crystal & case & theory & remark & result \\
\hline
N₂O adsorbed on the (0001) face of ruthenium after preadsorption of 1.9 C5H4CH3 groups per nm² & 1.59 nm² cell & RPBE//rev-vdW-DF2 & the same calculation in rev-vdW-DF2 missed its lab check on clean surfaces & Ead (negative = bound) -0.23 eV \\
CH3OH adsorbed on Mo(321) precovered with 1.2 PhEt per nm² & 1.67 nm² cell, PhEt: ethylbenzene & rev-vdW-DF2 & this method missed its lab check on clean surfaces & Ead (negative = bound) -0.92 eV \\
SiMe3(NHSiMe3) adsorbed on chlorinated monoclinic HfO2(-111), with 2.3 terminal Cl and 6.9 bridging Cl per nm² & coverage 0.76 per nm², intact & RPBE-D3//r2SCAN+rVV10 & not checked against measurements & energy of adsorption, negative when adsorption is favorable -0.61 eV \\
cyclic adsorbate cyclo[C(CO)CHCHCHCH] on a Rh(100) slab & - & rev-vdW-DF2 & this method missed its lab check & Ead (negative = bound) -3.92 eV; E_form (ref. H₂O(g), CH₄(g), H₂(g)) 5.25 eV \\